Calculated properties

formula, symmetry, case, theory, remark, result
α-quartz SiO2, -, "Hf_Si-F_i complex, net magnetization 0 μB (q = +1), 1 μB (q = 0), metastable geometry for q = +1", DFT-HSE06, "the same atoms are lower as another defect; one vibration describes it poorly; such barriers missed their lab check, and real ones can be far lower", "ΔEb for hole capture, q = 0 (classical, from potential energy curves along the configuration coordinate) 0.67 eV"
monoclinic HfO2, P21/c, "Ca_Hf-Ta_Hf complex, charge 0, spin 1/2, about C1 symmetry, nucleus: O with 2 Hf at 2.04 to 2.11 Å, 1 O at 2.12 Å and 1 Ca at 2.35 Å, with the most spin", DD-PBE0 on HSE06 geometries, this charge is never the stable one, ¹⁷O hyperfine coupling (Axx + Ayy + Azz)/3 -44.0 MHz; anisotropic ¹⁷O hyperfine coupling constant b (A∥ = a + 2b) -94.9 MHz; electric quadrupole interaction constant eQV_zz/h of O-17 -10.2 MHz; atomic spin population (Voronoi partitioning) 0.595 electrons
C, Fd-3m, "point defect Ga_C, charge +1, spin 1, about C3v symmetry, nucleus: C with 3 C at 1.49 to 1.51 Å and 1 Ga at 1.82 Å, with the most spin, mean of 3 alike", r2SCAN on HSE06 geometries, probably depends on the cell's size, atomic spin population (Voronoi partitioning) 0.196 electrons
titanium nitride (TiN), Fm-3m, "vacancy-mediated Cd diffusion, substitutional on the Ti site, paired with a Ti vacancy, chemical potentials limited by the elemental phases or spontaneous vacancy formation, competing compounds neglected", PBEsol on r2SCAN geometries, the same calculation in r2SCAN missed its lab check; diffusion in real samples may be far faster, activation energy for diffusion including vacancy formation in the titanium-rich limit 6.17 eV; activation energy for diffusion including vacancy formation in the nitrogen-rich limit 3.64 eV
clean Nb(110), -, "ordered monolayer of the phosphonic acid C18H39O3P (R-PO(OH)2 → RPO3H* + ½ H2, R = octadecyl), 4.34 molecules/nm², 1 per cell", optB88-vdW on rev-vdW-DF2 geometries, not checked against measurements; noisy by about 0.05 eV, work function of the surface without the monolayer 4.71 eV
"NH3 on the (111) face of iridium precovered by N,N′-dimethylacetamidinate at 2.5 per nm²", -, "1.61 nm² cell, Me-amd: N,N'-dimethylacetamidinate", RPBE//rev-vdW-DF2, the same calculation in rev-vdW-DF2 missed its lab check on clean surfaces; the clean surface's cell may differ in width, ΔE_ads relative to the clean surface (positive = weaker adsorption) 0.53 eV
amorphous In-Zn oxide (In:Zn = 2:1), -, "O atom (bonded to 4 In; 3.71 Å from the defect) at interstitial H (charge -1; as a hydroxyl; nearest metals Zn at 2.4 Å, Zn at 2.5 Å, In at 2.7 Å, In at 2.8 Å and In at 3.0 Å)", DFT-r2SCAN, "such values missed their lab check; a learned potential made the glass; metals trap two of the electrons, and in HSE06 such forms are almost never as stable as charge +1; includes a lasting rearrangement of the glass", ¹⁷O quadrupole coupling C_Q (eQV_zz/h) 2.41 MHz; asymmetry parameter η of the electric field gradient tensor 0.87
dimerized Ge(100)-(2×1) with one terminal Ge-H bond per dimer atom, -, "etch step (*Ge)2(*GeH)GeBr + HCl(g) → (*Ge)2GeBrCl + *GeH2 (HCl breaking the Ge-Ge dimer bond), 1.28 nm² surface cell", transition-state theory on HSE06-D3(BJ)//r2SCAN+rVV10 with a ωB97M-V cluster correction, r2SCAN+rVV10 missed its lab check on barriers; a lower path may exist, log10 of the forward rate per vacant site (s⁻¹) from the gas at a reactant partial pressure of 1 Torr and 25 °C -21.9; log10 of the forward rate per vacant site (s⁻¹) from the gas at a reactant partial pressure of 1 Torr and 250 °C -11.1; log10 of the forward rate per vacant site (s⁻¹) from the gas at a reactant partial pressure of 1 Torr and 600 °C -5.3; log10 of the rate constant in s⁻¹ for passage from the adsorbed state through the TS at 25 °C -16.0; log10 of the rate constant in s⁻¹ for passage from the adsorbed state through the TS at 250 °C -3.9
sapphire (Al2O3), -, "point defect Pt_i, charge -1, spin 1/2, about C1 symmetry, nucleus: Al with 5 O at 1.84 to 1.94 Å, 2.29 Å from the atom with the most spin", DD-PBE0 on HSE06 geometries, this charge is never the stable one, aluminum-27 nuclear quadrupole coupling eQV_zz/h -11.7 MHz; atomic spin population (Voronoi partitioning) 0.073 electrons
gas-phase formation of Sn(CH3)4 and Al(CH3)2Cl from Sn(CH3)3Cl and Al(CH3)3 via ligand exchange, -, -, PBE0-D3(BJ)//ωB97X-D3(BJ), not checked against measurements, "Δ‡H at 298 K (singlet PES, referenced to separated reactants) 7.1 kJ mol⁻¹"
single Co adatom on Al(111) with Mn in a quarter of its top layer, -, -, RPBE, "not checked against measurements; a lower route may have been missed; a lower site may have been missed; the adatom is metastable, as it's lower once it enters or rearranges the surface; the adatom is partly embedded, or the surface buckles under it; functionals disagree on its spin; the added element's arrangement is assumed", minimum activation energy for surface diffusion by hopping 1.113 eV; exchange diffusion barrier with a surface atom 0.164 eV
"La2O3(0001) (hexagonal, hydroxylated, 10.0 OH/nm²)", -, "N atom (in C12H29N3Ta; bonded to C and Ta; accepting an H bond from O) of the adsorbed product of the step O-H* + Ta(NtBu)(NEt2)3 → O-Ta(NtBu)(NEt2)2* + HNEt2, surface coverage 0.83 nm⁻²", PBEsol ΔSCF on r2SCAN+rVV10 geometries, "not checked against measurements; one of several forms of this termination; the surface is metastable, as it has a lower form; the product may have lower forms; a little less sure, as it converged slowly", core-level N 1s binding-energy shift (relative to N bonded to C and Ta in gaseous Ta(NtBu)(NEt2)3) -1.88 eV
clean Ru(0001), -, "band of the symmetric Ru-Mo stretch of Mo bonded to three Cl and four Ru (mixed with the motion of the slab's own bonds; Mo-Cl stretch of Cl bonded to Mo and Ru; one mode per cell) at the reacting site after the step MoCl4* → MoCl3* + Cl* (earlier: MoCl5 dissociates at its bond to Cl), cell area 1.0 nm²", r2SCAN+rVV10, not checked against measurements; the product may have lower forms, absolute IR intensity A per cell (E-field perpendicular to the surface) 0.0 km/mol
the reaction Si3H8* → SiH3SiH2* + SiH3* on Co/Si-terminated CoSi(100) precovered with 3.4 CO per nm², -, 1.17 nm² cell, harmonic transition-state theory on rev-vdW-DF2, "this method missed its lab check on clean surfaces' barriers; it may split as it lands; the barrier may be too low, as DFT didn't follow the whole path", log10 k_fwd (s⁻¹) at 200 °C 6.5; log10 k_fwd (s⁻¹) at 300 °C 7.7; log10 k_fwd (s⁻¹) at 400 °C 8.5
intermediate in the formation of PtF5I and HF from PtF6 and HI by vapor-phase protonolysis, -, "triplet, whose only reacting bonds are the old Pt-F and the new H-F", ωB97M-V//ωB97X-D3(BJ), not checked against measurements; strong spin-orbit coupling is left out, ΔH_298 with respect to the isolated reactants -291.6 kJ mol⁻¹
zinc oxide (ZnO), -, "Ag_Zn-Ga_Zn complex, charge +1, spin 1/2, about C1 symmetry, nucleus: Ag with 4 O at 2.08 to 2.43 Å, part of the defect and with the most spin", DD-PBE0 on HSE06 geometries, -, atomic spin population (Voronoi partitioning) 0.439 electrons
"*CH3CH2OH → *CH3CHOH + *H on PF3*-precovered Mo(110), 3.6 PF3* nm⁻²", -, surface cell area 1.12 nm², harmonic transition-state theory on optB88-vdW//rev-vdW-DF2, the same calculation in rev-vdW-DF2 missed its lab check on clean surfaces' barriers, log10 k_fwd (s⁻¹) at 200 °C 5.1; log10 k_fwd (s⁻¹) at 300 °C 6.4; log10 k_fwd (s⁻¹) at 400 °C 7.4; log10 of the backward rate constant in site⁻¹ s⁻¹ at 300 °C and unit coverages 4.5
diffusion of the pair of substitutional Si and a vacancy on Al sites in bulk Al3Sc, -, -, DFT-PBEsol, the same calculation in r2SCAN missed its lab check, migration energy barrier 1.06 eV
ScF3(100) surface at a six-coordinate site, -, "reaction Sc(PMe3)* + PMe3(g) → Sc(PMe3)2* at a top Sc atom (originally bonded to 6 F), 1.62 nm² surface cell", rev-vdW-DF2//r2SCAN+rVV10, not checked against measurements; a state may be metastable, reaction energy of the ligand's uptake 0.17 eV
oxygen-vacancy–hydrogen complex near the interface of an amorphous Al2O3 film on amorphous SiO2, -, "d_int = 5.2 Å (in a-Al2O3, from interface #1)", TASK, one site in one model; the passivant doesn't stay bonded at the defect; includes a wider rearrangement of the stack; its depth differs with its charge; the same calculation in HSE06 missed its lab check, "Et − Ev (+3/+1), a-Al2O3 2.70 eV"
MeOH adsorbed on β-Si3N4(0001) with 6.0 Si-H and 6.0 NH per nm², -, "molecular adsorption, coverage 0.67 nm⁻²", ωB97M-V//r2SCAN+rVV10, not checked against measurements, "adsorption energy, defined as E(adsorbate/surface) − E(surface) − E(free adsorbate) -0.49 eV"
amorphous InGaZnO4 (cooled at 3 K/ps), -, "Zn atom (neighbours O at 1.90, 1.94, 1.98 and 2.06 Å; nearest metal Ga at 2.74 Å; 2.34 Å from the defect) at interstitial H (charge +1; as a hydroxyl; nearest metals Zn at 2.3 Å, Zn at 2.4 Å, Zn at 2.5 Å, Ga at 2.6 Å and In at 2.9 Å)", DFT-r2SCAN, such values missed their lab check; a learned potential made the glass; includes a lasting rearrangement of the glass, ⁶⁷Zn quadrupole coupling C_Q (eQV_zz/h) 22.6 MHz; asymmetry parameter η of the electric field gradient tensor 0.68
hafnium zirconium oxide (HfZrO4), Pc, "Sr_Hf-Ti_Hf complex, polar orthorhombic phase, Hf and Zr in alternate (001) planes, charge -2, atom: O with 1 Ti at 1.79 Å, 1 Zr at 2.20 Å and 1 Sr at 2.45 Å, 1.8 Å from the defect", DFT-r2SCAN, -, ground-state Bader charge of O -1.19 e; change in O Bader charge relative to the perfect crystal 0.13 e
PbZrO3, Pbam, interstitial Ag, DFT-HSE06, a lower state may be missing; the carriers may be the host's own; a further charge may be stable; this method missed its lab check, most positive stable charge state 3 e; lowest thermodynamically stable charge state -1 e